First-principles data

compound & space group & case & method & remark & result \\
\hline
2H-moly disulfide & P6_3/mmc & interstitial Au atom & HSE06 + a hydrogenic model with r2SCAN's band mass & a lower state may be missing; spin-orbit coupling matters here, and is left out; less sure for a partly filled d or f shell; this method missed its lab check & E(+/0) - E_VBM 1.26 eV; E_CBM - E(+/0) 0.09 eV \\
diamond cubic elemental silicon & Fd-3m & Se-Au pair (Se_Si–Au_Si), spin state with total moment 2 μB for defect charge +1 and 1 μB for defect charge 0 & DD-r2SCAN & the spin is unsure & E(+/0) - E_VBM 0.51 eV; E_CBM - E(+/0) 0.64 eV \\
ordered In0.25Al0.75P & P-43m & Cr atom occupying an In lattice site, alloy with ordered site occupancies & r2SCAN with HSE06 band edges & less sure for a partly filled d or f shell; the host's gap may be too narrow; this method missed its lab check & E(+/0) - E_VBM 0.77 eV; E_CBM - E(+/0) 1.63 eV; E(0/-) - E_VBM 1.52 eV; E_CBM - E(0/-) 0.88 eV \\
cubic BAs & F-43m & Cr on B's site, net spin 2 μB at charge +1 and 3 μB at charge 0 & HISS & may be a broken-symmetry spin state; this method missed its lab check & E(+/0) - E_VBM 0.31 eV; E_CBM - E(+/0) 1.84 eV \\
excess Co atom dissolved in P-doped SiO2 glass with P:Si of 1:8 & - & mean of per-cell minimum-energy sites & r²SCAN & not checked against measurements; the glass is a bond-switching model & E(2+/+) - E_VBM 2.00 eV; E(+/0) - E_VBM 3.40 eV; E(0/-) - E_VBM 4.26 eV \\
wurtzite GaN & P63mc & As on N's site next to a vacancy of N, net spin 1 μB at charge +2 and 0 μB at charge +1 & HSE06 & one charge is never the lowest (negative U) & E(2+/+) - E_VBM 0.45 eV; E_CBM - E(2+/+) 2.77 eV \\
interstitial Si inside the layer of free-standing monolayer WSi2N4 & - & - & r2SCAN+rVV10 with spin–orbit coupling & the same atoms are lower as another defect; such values missed their lab check & E(+/0) - E_VBM 0.44 eV; E_CBM - E(+/0) 1.79 eV; charge-state transition energy E(+1/0) on the absolute vacuum scale -4.77 eV; E(0/-) - E_VBM 2.16 eV; E_CBM - E(0/-) 0.07 eV; charge-state transition energy E(0/-1) on the absolute vacuum scale -3.06 eV \\
ordered Hf0.5Zr0.5O2 & Cmmm & Co atom occupying a Hf lattice site & HSE06 & less sure for a partly filled d or f shell; the host's gap may be too narrow; this method missed its lab check & E(2+/-) - E_VBM 0.72 eV; E_CBM - E(2+/-) 4.64 eV; E(-/2-) - E_VBM 1.82 eV; E_CBM - E(-/2-) 3.54 eV \\
tetragonal barium metatitanate & - & interstitial Ag atom & HSE06 & the perfect host is probably unstable at 0 K; a lower state may be missing; less sure for a partly filled d or f shell; the host's gap is unsure; this method missed its lab check & E(3+/2+) - E_VBM 1.36 eV; E_CBM - E(3+/2+) 1.98 eV; E(2+/+) - E_VBM 1.82 eV; E_CBM - E(2+/+) 1.52 eV \\
zinc-blende GaP & F-43m & Hf on Ga's site, net spin 0 μB at charge +1 and 1 μB at charge 0 & HISS & this method missed its lab check & E(+/0) - E_VBM 1.74 eV; E_CBM - E(+/0) 0.80 eV \\
Rh interstitial defect in hydrogenated amorphous silicon nitride with excess Si (SiN:H, 13 at.% H) & - & mean of per-cell minimum-energy sites & r²SCAN & not checked against measurements; the glass is a bond-switching model; a charge between them is left out, as it didn't stay on the guest; inside a band & E(3+/+) - E_VBM -0.43 eV \\
wurtzite BeO & P63mc & F on O's site, net spin 0 μB at charge -1 and 1 μB at charge -2 & HISS & one charge is never the lowest (negative U); this method missed its lab check & E(-/2-) - E_VBM 10.18 eV; E_CBM - E(-/2-) 0.67 eV \\
sphalerite zinc monoselenide & - & interstitial H atom, spin state with total moment 0 μB for defect charge +1 and 1 μB for defect charge 0 & DD-r2SCAN & one charge is never the lowest (negative U) & E(+/0) - E_VBM 2.30 eV; E_CBM - E(+/0) 0.51 eV \\
Rh interstitial in a-Hf2Si2O5N2 & - & mean of per-cell minimum-energy sites & HSE06 on r2SCAN geometries & not checked against measurements; a learned potential made the glass; charge or spin leaves the guest in some cells & E(3+/2+) - E_VBM 1.34 eV \\
4H-SiC & P63mc & As on Si's site next to a vacancy of Si, in its lowest form at each charge & HSE06 & the spin is unsure; not checked against measurements & E(-/2-) - E_VBM 2.35 eV; pressure dependence of the (-1/-2) level above EV, d(ET − EV)/dP 6 meV/GPa; pressure coefficient of EC − ε(-1/-2) -4 meV/GPa \\
HfO2 & Pca21 & W on Hf's site, net spin 1 μB at charge +1 and 2 μB at charge 0 & DD-r2SCAN & - & E(+/0) - E_VBM 3.69 eV; E_CBM - E(+/0) 3.18 eV \\